Calculated properties

When CoTeI in Pmmn is calculated with DFT-HSE06, the maximum absolute site-projected moment within Co spheres is 0.88 Bohr magnetons.